DFT results

O vacancy close to the Ge(001)/HfO$_2$ interface, 1.2 Å into the amorphous HfO2 from interface 1, the upper (001) face of Ge against HfO2, at a site bonded to 1 Ge + 1 Hf | HSE06 hybrid DFT (remark: one site in one model) | net spin magnetic moment in charge state +1 1 μB | shortest Ge-Hf internuclear distance across the vacancy with the defect in charge state +1 3.45 Å | largest Hirshfeld-projected spin on any one atom, an Ge atom, charge state +1 0.24 μB
an O vacancy with added S near the interface of amorphous Al2O3 on β-Ga2O3(-201), 1.1 Å into the amorphous Al2O3 from interface 1 | HSE06 hybrid DFT (remark: one site in one model; the passivant doesn't stay bonded at the defect; its depth differs with its charge) | net spin magnetic moment in charge state +6 0.00 μB | shortest interatomic distance from the S atom to a bonded neighbour, O, charge state +6 1.507 Å | q$_{IAO}$(S), charge state +6 1.76 e
O vacancy defect near the polar-face SiO$_2$/4H-SiC interface, model no. 3, 3.8 Å into the amorphous SiO2 from interface 1, the Si face, (0001), of 4H-SiC against SiO2, at a site bonded to 2 Si | HSE06 hybrid DFT (remark: one site in one model; the carrier is trapped on other atoms nearby; its rebonding leaves an atom further out short of a bond) | net spin magnetic moment in charge state +1 1 μB | shortest Si-Si distance across the vacancy in charge state +1 5.28 Å | largest Hirshfeld-projected spin on any one atom, an Si atom, charge state +1 0.58 μB
threefold-coordinated Si defect (bonded to three Si) to which O is added, near the interface of HfSiO$_4$ on (001)-oriented Si, 0.6 Å into the Si from interface 2, the lower (001) face of Si against HfSiO4 | HSE06 hybrid DFT (remark: one site in one model; the passivant also bonds to other atoms) | net spin magnetic moment in charge state -1 0.00 μB | shortest interatomic distance from the O atom to a bonded neighbour, Si, charge state -1 1.633 Å | q$_{IAO}$(O), charge state -1 -0.90 e
near-interfacial V_Si center in a Si$_4$O$_5$N$_2$-on-Si(001) stack, 3.4 Å into the Si from interface 1, at a site bonded to 4 Si | HSE06 hybrid DFT (remark: one site in one model) | net spin magnetic moment in charge state -1 1 μB | shortest Si-Si distance across the vacancy in charge state -1 2.70 Å | largest Hirshfeld-projected spin on any one atom, an Si atom, charge state -1 0.48 μB
free-standing graphene with a 16-atom hole (four rings, fused as in pyrene) whose 10 rim atoms are replaced by O, in a periodic sheet of 112 atoms | r2SCAN+rVV10 | M$_{tot}$ (spin) 0.00 μB | radius of the widest straight channel through the sheet (to the nuclei) 3.94 Å | out-of-plane buckling 0.00 Å | largest displacement of an atom as the defect relaxes 0.09 Å
O vacancy with 2 N in place of 2 O beside it near the interface of orthorhombic Hf0.5Zr0.5O2(100) on amorphous SiO2, 0.7 Å into the orthorhombic Hf0.5Zr0.5O2 from interface 1 | HSE06 hybrid DFT (remark: one site in one model) | net spin magnetic moment in charge state 0 0.00 μB
As vacancy near the pseudomorphic Al$_{0.25}$Ga$_{0.75}$As/GaAs(001) interface, 2.1 Å into the Al0.25Ga0.75As from interface 1, at a site bonded to 1 Al + 3 Ga | HSE06 hybrid DFT (remark: one site in one model) | net spin magnetic moment in charge state -2 1 μB | shortest Al-Ga internuclear distance across the vacancy with the defect in charge state -2 2.69 Å | largest Hirshfeld-projected spin on any one atom, an Ga atom, charge state -2 0.27 μB